Cu₃Ag₄(001) surface (C2/m), 22.6 Å thick film; vdW-DF-cx (remark: doubtful: it includes the strain energy of another functional's geometry); surface energy γ: 1.40 J/m^2
In₃Y₃Se₅S (Cm); PET-OMat-S (machine-learned potential); transverse elastic wave velocity in the polycrystal: 1.792 km/s; ΘD (elastic): 194.5 K
ordered Mg₀.₅Zn₀.₅O (Pmmn); r2SCAN; mean atomic volume: 9.5 Å³/atom
Zn₂Mg₂STe₃ (Pm), substitutional arsenic on the sulfur site (As_S), 1 of 4 replaced; r2SCAN+SOC; substitution energy: 2.46 eV
AlZn5SeTe5 (P1), far pair; PBEsol (remark: doubtful); pair interaction energy (negative = attractive): 0.127 eV
Ti4TaRu (C2/m), (010) surface, 6.7 Å film; r2SCAN; surface energy γ: 2.26 J/m^2
Cd₃STe₂ (P3m1), neutral tellurium monovacancy (V_Te) (site 4 of 4), 48-atom supercell; HSE06; theoretical width of the largest electronic gap close to EF: 1.008 eV; theoretical energy of the lowest unoccupied state relative to the highest occupied state: 1.008 eV
In₅Ag(110) surface (P4/mmm), 4.6 Å thick film; r2SCAN; theoretical energy band gap: 0.00 eV
SrMgBiI (R-3m); SCAN (remark: doubtful: it includes the strain energy of another functional's geometry); formation energy from the elements: -1.21 eV atom⁻¹
CdK₃H₅ (I4/mcm); PBEsol+D3; mean atomic volume: 17.5 Å³/atom
Al₃CuY₂ (P3m1); BEEF-vdW; DOS within ~0.2 eV of EF: 0.454 states/eV per atom
NbVO₄(001) surface (C2/m), 12.5 Å thick film; r2SCAN; E_vac − E_CBM: 3.93 eV
SnCd₂Se₂S₂ (P1); PBEsol; hole conductivity effective mass (directional harmonic mean): 0.256 mₑ; mixing energy relative to Cd₂SnSe₄ and Cd₂SnS₄ in the I4̄ structure: 0.862 meV per atom
In₂AgCa₃ (P4/mmm); vdW-DF3-opt2 (remark: doubtful); DOS within ~0.2 eV of EF: 0.513 states/eV per atom
RuSr₂H₆ (Fm3̄m); HISS; theoretical energy band gap: 4.34 eV
Pd₆HfCa (P4/mmm), substitutional sodium on the calcium site (Na_Ca), 1 of 4 replaced; r2SCAN; DOS within ~0.4 eV of EF: 0.596 states/eV per atom